DFT results

[transition-state theory on PBEsol] a single Rh adatom at a B step (with a triangular microfacet) of Pt(111) (remark: the same calculation in r2SCAN+rVV10 missed its lab check on barriers; functionals disagree on its spin): per-path rate constant for interlayer hopping down the step at 25 °C = 0.81 s⁻¹, per-path rate constant for interlayer hopping down the step at 100 °C = 270 s⁻¹, per-path rate constant for interlayer hopping down the step at 250 °C = 200000 s⁻¹, per-path rate constant for interlayer hopping down the step at 400 °C = 7.8e+06 s⁻¹